Computed values

crystal, system, method, remark, result
Ge(111) with one H bonded to every outermost Ge atom, "etch step (*Ge)SiCl3 + Cl(g) → *Ge• + SiCl4(g) (Cl• breaking the last Si-Ge back bond, from the Si side), 1.25 nm² surface cell", rev-vdW-DF2//r2SCAN+rVV10, not checked against measurements; its electronic state is in doubt, desorption energy of the product molecule 0.26 eV
amorphous Si3N4 with 4.3 NH2 and 4.3 NH per nm², "reaction NH2* + H2S → SH* + NH3 (surface group's replacement), 1.16 nm² supercell", RPBE//r2SCAN+rVV10, not checked against measurements; includes a rearrangement after desorption; its edge-sharing tetrahedra may be unusually reactive; one patch of a glass that a learned potential made; the by-product is still bonded, desorption energy of the gaseous byproduct -0.91 eV
α-cristobalite SiO2(101) slab with 4.9 single Si–OH groups per square nanometer of surface, "reaction O-H* + TiCp(NMe2)3 → O-Ti(C5H5)(NMe2)2* + HNMe2 (first ligand exchange), 1.63 nm² supercell", HSE06-D3(BJ)//r2SCAN+rVV10, not checked against measurements; includes a rearrangement after desorption, desorption energy of the gaseous byproduct -0.38 eV
adsorbate-free α-Al2O3(1-102), "etch step *OH + *OH → *O + H2O(g) (H2O forming from OH and a neighbouring OH; once the site has reacted with 2 HBr), 1.22 nm² surface cell", HSE06-D3(BJ)//r2SCAN+rVV10, not checked against measurements; includes a rearrangement after desorption, desorption energy E_des of the volatile product 1.42 eV